{"compound": "(010) orthorhombic Hf2Ga3 surface", "space_group": "Fdd2", "method": "r²SCAN", "specific surface energy [J m⁻²]": 1.9}
{"compound": "LaPdGe", "space_group": "I41md", "system": "(112) surface", "method": "r²SCAN", "specific surface energy [J m⁻²]": 1.0}
{"compound": "Pd4InSb3", "space_group": "Imm2", "system": "(001) surface", "method": "r2SCAN+rVV10", "specific surface energy [J m⁻²]": 1.1}
{"compound": "(011) orthorhombic Mg2Pt surface", "space_group": "Fddd", "method": "r²SCAN", "specific surface energy [J m⁻²]": 1.1}
{"compound": "(110) cubic Ba2RhTaO6 surface", "space_group": "Fm-3m", "method": "r²SCAN", "specific surface energy [J m⁻²]": 1.6}
{"compound": "(100) tetragonal Ta2Be surface", "space_group": "I4/mcm", "method": "r²SCAN", "specific surface energy [J m⁻²]": 3.0}
{"compound": "(10-12) hexagonal SrAlGe surface", "space_group": "P-6m2", "method": "GGA-PBE", "specific surface energy [J m⁻²]": 0.8}
{"compound": "(01-15) rhombohedral silver tantalate surface", "space_group": "R-3c", "method": "r2SCAN+rVV10", "specific surface energy [J m⁻²]": 1.3}
{"compound": "(001) tetragonal Li2Hf4Tc3 surface", "space_group": "I4/mmm", "method": "r2SCAN+rVV10", "specific surface energy [J m⁻²]": 0.5}
{"compound": "(10-17) rhombohedral BaInGeH surface", "space_group": "R-3m", "method": "r2SCAN+rVV10", "specific surface energy [J m⁻²]": 0.6}
{"compound": "(102) tetragonal YZnAs2 surface", "space_group": "P4/nmm", "method": "r²SCAN", "specific surface energy [J m⁻²]": 0.5}
{"compound": "(010) orthorhombic LaCoSn2 surface", "space_group": "Cmcm", "system": "no spin", "method": "r2SCAN+rVV10", "specific surface energy [J m⁻²]": 1.2}